Simulation summary

Compound	System	Method	Remark	Result
Ga$_{2}$O$_{3}$ with an amorphous structure	O atom (bonded to 3 Ga; to 2 Ga without the defect; 3.34 Å from the defect) at an O vacancy (charge +2; the missing O was bonded to 3 Ga; nearest metals Ga at 2.0 Å, Ga at 2.2 Å, Ga at 2.6 Å, Ga at 3.1 Å and Ga at 3.4 Å)	LAK on r²SCAN geometries	such values missed their lab check; a learned potential made the glass	quadrupole coupling C_Q of ¹⁷O 4.37 MHz
β-Si$_{3}$N$_{4}$(0001) with NH$_{2}$ at 6.0 × 10¹⁴ cm⁻² and NH at 6.0 × 10¹⁴ cm⁻²	reaction N-SiH(NMe2)2* + NH3 + NH3 → N-SiH(NH2)(NMe2)* + HNMe2 + NH3 (co-reactant's ligand exchange; following N-H* + SiH(NMe2)3 → N-SiH(NMe2)2* + HNMe2; the grafted Si is bonded to one NH of the surface), in-plane supercell area of 1.50 nm²	r²SCAN+rVV10	-	highest occupied level of the slab (before the step, relative to vacuum) -4.39 eV; lowest unoccupied level of the slab (before the step, relative to vacuum) -0.66 eV; change in the cell's outward dipole (at the transition state, from the surface before the step) 0.08 e Å